The reaction Si-O + H2S → Si-SH + H-O of one molecule with one Si-O bond in porous organosilicate glass (SiCOH) with a CH3:Si ratio of 2:3 (Si27C18O45H54 model) (one site chosen for a low-lying TS, d(Si–O) = 1.61 Å, ∠Si–O–Si = 146°, 4 O on the attacked Si, 2 Si on the leaving O) was studied in transition-state theory on r2SCAN+rVV10 (remark: not checked against measurements; the glass is a bond-switching model; may be several orders of magnitude too high; rough, as the saddle's unstable mode wasn't resolved; no tunnelling or back reaction), where its log10 of the reaction rate constant k in s⁻¹ at 25 °C, starting from the molecular precursor state beside the bond equals -20.6 and its common logarithm of the rate per bond in s⁻¹ at sorption equilibrium with 1 bar of gas at 25 °C equals -21.3.
outward diffusion of O at the TiN(100) surface (1.4 O nm⁻², initial state: lowest-energy site 2.15–4.3 Å deep, final state: lowest-energy site ≤ 2.15 Å deep) was studied in BEEF-vdW + harmonic transition-state theory on rescaled rev-vdW-DF2 geometries and vibrations (remark: not checked against measurements), where its rate constant at 200 °C expressed as log₁₀(k/s⁻¹) equals -6.8, its rate constant at 300 °C expressed as log₁₀(k/s⁻¹) equals -3.3 and its rate constant at 400 °C expressed as log₁₀(k/s⁻¹) equals -0.9.
outward F diffusion at ZrSi2(021) (Si-terminated) (b > a > c, F adlayer at 9.8 atoms nm⁻², 6 per cell, its weakest-bound atom from the most stable site 2.58–5.16 Å deep to the most stable site no deeper than 2.58 Å, other adatoms left on the surface) was studied in rev-vdW-DF2 + harmonic transition-state theory (remark: not checked against measurements; a lower minimum on the inner side makes the barrier from there higher; the saddle leads to a state with another adatom moved), where its rate constant at 200 °C expressed as log₁₀(k/s⁻¹) equals 6.5, its rate constant at 300 °C expressed as log₁₀(k/s⁻¹) equals 7.6 and its rate constant at 400 °C expressed as log₁₀(k/s⁻¹) equals 8.4.
O in-diffusion at the Mo/Si-terminated tetragonal MoSi2(110) surface (1.9 × 10¹⁴ O atoms/cm², migration from the most favorable site no deeper than 2.15 Å to the most favorable one 2.15–4.3 Å deep) was studied in BEEF-vdW + harmonic transition-state theory on rescaled rev-vdW-DF2 geometries and vibrations (remark: not checked against measurements; a host atom moved far off its site), where its rate constant at 200 °C expressed as log₁₀(k/s⁻¹) equals -14.8, its rate constant at 300 °C expressed as log₁₀(k/s⁻¹) equals -10.0 and its rate constant at 400 °C expressed as log₁₀(k/s⁻¹) equals -6.6.
outward H diffusion at Al3Ti(110) (Al-terminated) (H areal density 1.4 nm⁻², initial state: most stable site 2.15–5 Å deep, final state: most stable subsurface site ≤ 2.15 Å deep, no tunneling) was studied in rev-vdW-DF2 + harmonic transition-state theory (remark: not checked against measurements), where its rate constant at 200 °C expressed as log₁₀(k/s⁻¹) equals 10.7, its rate constant at 300 °C expressed as log₁₀(k/s⁻¹) equals 11.1 and its rate constant at 400 °C expressed as log₁₀(k/s⁻¹) equals 11.4.
Within transition-state theory on r2SCAN+rVV10, the reaction Ge-O + HCl → Ge-Cl + H-O of one molecule with one Ge-O bond in amorphous GeO2 (at one 1.74 Å bond picked as typical, with the attacked Ge bonded to 4 O, and the leaving O to 2 Ge at an angle of 126° to the bond) (remark: not checked against measurements; a learned potential made the glass; may be several orders of magnitude too high; the highest of 2 saddles; rough, as the saddle's unstable mode wasn't resolved; the attacked bond doesn't fully break; no tunnelling or back reaction) is found to have a log10 of the reaction rate constant k in s⁻¹ at 25 °C, starting from the molecular precursor state beside the bond of -2.9 and a common logarithm of the rate per bond in s⁻¹ at sorption equilibrium with 1 bar of gas at 25 °C of -7.5.
Within r2SCAN+rVV10 + harmonic transition-state theory on rescaled rev-vdW-DF2 geometries and vibrations, outward N diffusion at Rh(100) (6 N adatoms per cell (10.4 nm⁻²), the most weakly bound one resurfacing from its preferred site at most 2.15 Å deep to its preferred surface site while the rest remain adsorbed) (remark: not checked against measurements; a whole plane shifted sideways, so it may depend on the slab's size; metastable, as a structure with one of the layer's atoms under the surface lies lower; a lower route may have been missed) is found to have a rate constant at 200 °C expressed as log₁₀(k/s⁻¹) of 8.2, a rate constant at 300 °C expressed as log₁₀(k/s⁻¹) of 9.0 and a rate constant at 400 °C expressed as log₁₀(k/s⁻¹) of 9.7.
F migration toward the interior of NiSi at its Ni/Si-terminated (010) facet (b < a < c, 1.7 F/nm², surface to ≤ 2.15 Å subsurface, most stable sites) was studied in BEEF-vdW + harmonic transition-state theory on rescaled rev-vdW-DF2 geometries and vibrations (remark: not checked against measurements; rough, as the saddle is mainly a motion of other atoms; the saddle leads to a state with a displaced host atom), where its rate constant at 200 °C expressed as log₁₀(k/s⁻¹) equals -29.6, its rate constant at 300 °C expressed as log₁₀(k/s⁻¹) equals -22.2 and its rate constant at 400 °C expressed as log₁₀(k/s⁻¹) equals -16.9.